Crystal & Space group & Case & Method & Remark & Result \\
\hline
MgZnSe$_2$ & P$\bar{4}$m2, No. 115 & Rh on the Zn site, alloy with ordered site occupancies, growth conditions best suited to forming the defect, μ_Rh − μ_Rh(elemental) = -0.05 eV, μ_Zn − μ_Zn(elemental) = -0.82 eV & r²SCAN+rVV10 with HSE06 band edges & the defect may not keep this charge in a larger cell; an unsure finite-size correction; not checked against measurements & ΔE$_f$(q = +3) with the Fermi energy at the VBM 1.34 eV \\
galena (PbS) & - & Sb on the Pb site, growth conditions chosen to minimise the dopant's formation energy, chemical potentials of 0 eV (Sb) and -0.76 eV (Pb) referenced to the elements & r²SCAN+rVV10 with HSE06 band edges & not checked against measurements & ΔE$_f$(q = +1) with the Fermi energy at the VBM -0.06 eV; formation energy (E$_F$ = E$_g$/2) 0.35 eV \\
rhombohedral LaAlO$_3$ & R$\bar{3}$c, No. 167 & Ga on the Al site, growth conditions chosen to minimise the dopant's formation energy, chemical potentials of 0 eV (Ga) and -3.25 eV (Al) referenced to the elements & r²SCAN with HSE06 band edges & not checked against measurements & ΔE$_f$(q = 0) with the Fermi energy at the VBM 0.12 eV; formation energy (E$_F$ = E$_g$/2) 0.12 eV \\
ScAl$_7$N$_8$ & Cm, No. 8 & Se on the N site, ordered alloy, Wyckoff position 2a, neighbors: 4 Al, mean distance 1.94 Å, optimal growth conditions for incorporation on this site, element-referenced chemical potentials Se: -2.47 eV, N: -3.05 eV & r²SCAN with HSE06 band edges + a polaron self-interaction correction & the host itself is unstable; the chemical potentials are unsure; not converged with the cell's size; not checked against measurements & ΔE$_f$(q = 0) with the Fermi energy at the VBM 3.97 eV \\
diamond cubic Si & Fd$\bar{3}$m, No. 227 & substitutional Ni, growth conditions chosen to minimise the dopant's formation energy, chemical potentials of -1.05 eV (Ni) and 0 eV (Si) referenced to the elements & r²SCAN with HSE06 band edges & not checked against measurements & ΔE$_f$(q = +2) with the Fermi energy at the VBM 2.89 eV; ΔE$_f$(q = +1) with the Fermi energy at the VBM 2.52 eV \\
YAl$_3$N$_4$ & Cm, No. 8 & interstitial Ru atom, ordered phase of the alloy, optimal growth conditions for incorporation, Ru chemical potential 0 eV relative to its elemental reference & r²SCAN with HSE06 band edges & a lower state may be missing; the guest may have taken a host atom's site; not checked against measurements & ΔE$_f$(q = +1) with the Fermi energy at the VBM 1.43 eV \\
GeSi$_3$ & P$\bar{4}$m2, No. 115 & Te on the Ge site, alloy with ordered site occupancies, growth conditions best suited to forming the defect, μ_Te − μ_Te(elemental) = -0.21 eV, μ_Ge − μ_Ge(elemental) = 0 eV & r²SCAN with HSE06 band edges & the defect may not keep this charge in a larger cell; not checked against measurements & ΔE$_f$(q = -1) with the Fermi energy at the VBM 3.91 eV \\
cubic Dy$_2$O$_3$ & - & Cr on the Dy site, Wyckoff 8a site with 6 O neighbours, mean distance 2.28 Å, under the most favourable growth conditions, Δμ_Cr = -4.84 eV and Δμ_Dy = -7.83 eV relative to the elemental phases & r²SCAN with HSE06 band edges & the guest's 4f shell is frozen; not checked against measurements & ΔE$_f$(q = +3) with the Fermi energy at the VBM -1.99 eV; ΔE$_f$(q = +2) with the Fermi energy at the VBM -1.38 eV; ΔE$_f$(q = +1) with the Fermi energy at the VBM -0.32 eV; ΔE$_f$(q = 0) with the Fermi energy at the VBM 1.48 eV; ΔE$_f$(q = -1) with the Fermi energy at the VBM 6.09 eV; ΔE$_f$(q = -2) with the Fermi energy at the VBM 11.71 eV \\
GaAl$_3$P$_4$ & P$\bar{4}$3m, No. 215 & Sc on the Al site, alloy with ordered site occupancies, growth conditions best suited to forming the defect, μ_Sc − μ_Sc(elemental) = -3.39 eV, μ_Al − μ_Al(elemental) = -1.49 eV & r²SCAN with HSE06 band edges & not checked against measurements & ΔE$_f$(q = 0) with the Fermi energy at the VBM 1.69 eV; ΔE$_f$(q = -1) with the Fermi energy at the VBM 4.31 eV; formation energy (E$_F$ = E$_g$/2) 1.69 eV \\
zinc-blende InP & - & interstitial N atom, best-case growth conditions for incorporation, μ_N = -1.03 eV with the elemental standard state as zero & r²SCAN+rVV10 with HSE06 band edges & a lower state may be missing; not checked against measurements & ΔE$_f$(q = +2) with the Fermi energy at the VBM 2.93 eV; ΔE$_f$(q = -1) with the Fermi energy at the VBM 4.99 eV \\
2H-MoTe$_2$ & - & vanadium on the Mo site, growth conditions chosen to minimise the dopant's formation energy, chemical potentials of -0.95 eV (V) and -0.2 eV (Mo) referenced to the elements & r²SCAN+rVV10 with HSE06 band edges & not checked against measurements & ΔE$_f$(q = 0) with the Fermi energy at the VBM 0.82 eV; ΔE$_f$(q = -1) with the Fermi energy at the VBM 1.17 eV; formation energy (E$_F$ = E$_g$/2) 0.58 eV \\
InAl$_3$P$_4$ & P$\bar{4}$3m, No. 215 & interstitial B atom, ordered phase of the alloy, optimal growth conditions for incorporation, B chemical potential -0.25 eV relative to its elemental reference & r²SCAN with HSE06 band edges & a lower state may be missing; an unsure finite-size correction; not checked against measurements & ΔE$_f$(q = +3) with the Fermi energy at the VBM 1.58 eV \\